Computed values

Na2ZnGeS3Te (Cm, no. 8) was studied in DFT-PBEsol (remark: without LO-TO splitting), where its highest Γ-point phonon frequency equals 374 cm⁻¹. Within hybrid DFT (HSE06), Na2CdSiS2Se2 (Fmm2, no. 42) is found to have a heat of formation of -0.92 eV/atom. Within SCAN+rVV10, YGaH6 (R-3m, no. 166) (ε_biax = -1% in the (0001) plane) is found to have a mean atomic volume of 8.3 A^3/atom. Cd4S3Te (Cm, no. 8) was studied in r2SCAN+rVV10, where its heat of formation equals -0.72 eV/atom. Within PET-OMat-S (machine-learned potential), HfScInAl (I4/mmm, no. 139) is found to have a GH of 42.46 GPa, a Hill-averaged Young's modulus of 108.9 GPa, an elastic modulus C11 of 132.9 GPa, an elastic modulus C12 of 51.58 GPa, an elastic modulus C13 of 66.52 GPa and an elastic modulus C33 of 115.3 GPa. pyrite-type GeN2 (Pa-3) (+1.5% biaxial strain in the (001) plane, other dimensions held) was studied in DFT (r2SCAN), where its energy relative to the unstrained structure equals 7.785 meV/atom and its average in-plane normal stress (+ tensile, − compressive) equals 9.315 GPa. In5P4Sb (Cm, no. 8) was studied in DFT (r2SCAN), where its me* equals 0.05 m_0. Within DFT (LDA), LiNbO3-type zinc metastannate (R3c, no. 161) is found to have a mean atomic volume of 11.0 A^3/atom. Within DFT (r2SCAN), Zr2N2O (I4/mmm) is found to have a bulk modulus K of 157 GPa. Within optPBE-vdW, HgZn5Te6 (C222, no. 21) is found to have a heat of formation of -0.40 eV/atom. Within DFT-PBEsol, W2CrFe (Fm-3m, no. 225) is found to have an elastic modulus C44 of 115.1 GPa, a largest local magnetic moment (spin contribution) of 1.638 μB, a Poisson's ratio (Hill) of 0.350, a vL (polycrystal) of 5.304 km/s, a speed of sound (shear waves, polycrystal) of 2.544 km/s and a Debye temperature from elastic wave velocities of 359.3 K. Nb2Ru (P-3m1) was studied in optB88-vdW, where its heat of formation equals -0.24 eV/atom.